Formula & Space group & Case & Method & Result \\
\hline
BaCaZrPbO6 & C2/m & 2 + 2 superlattice & DFT-r2SCAN & electron effective mass 0.50 m_e \\
monoclinic BaPt$_2$BiSb & P2$_1$/m & - & DFT-PBEsol & volume 24.6 Å³/atom \\
monoclinic Ta$_2$Nb$_5$V$_5$ & P2/c & 2 + 2 superlattice & SOGGA & volume 15.6 Å³/atom \\
trigonal VMo$_2$Si$_3$C$_6$ & P3m1 & - & DFT-r2SCAN & lattice constant a 3.106 Å; lattice constant c 16.31 Å; density 4.864 g/cm³; mean distance to the nearest neighbour 1.916 Å; mean distance from Mo to its 4 nearest neighbours 2.044 Å \\
NbSeS & P3m1 & 1 + 1 superlattice & HSE06+D3(BJ) & density of states within about 0.4 eV of the Fermi level 0.444 states/eV per atom \\
monoclinic BaSrMg$_2$O$_8$ & C2 & 2 + 2 superlattice & DFT-r2SCAN & electron effective mass 1.58 m_e \\
orthorhombic MgCd$_2$Al & Cmcm & - & PET-OMAD-S (machine-learned potential) & elastic Debye temperature 171.7 K \\
rhombohedral Sc$_2$SnS & R$\bar{3}$m & - & DFT-PBEsol & formation energy -1.35 eV/atom \\
MnPtSe2S2 & P2/m & 4 + 4 superlattice & DFT-HSE06 & computed band gap 0.00 eV \\
trigonal GdLuO$_3$ & P3m1 & 1 + 1 superlattice & r2SCAN+SOC & hole mass (harmonic mean over directions) 0.998 m_e; largest spin moment on one atom 6.725 μB; largest orbital moment on one atom, in size 0.004 μB \\
Sc2SeSF2 & Pmm2 & 3 + 3 superlattice & HISS+SOC & electron effective mass 0.43 m_e \\
3R-niobium disulfide & - & - & r2SCAN+D3(BJ) & density of states within about 0.4 eV of the Fermi level 0.695 states/eV per atom \\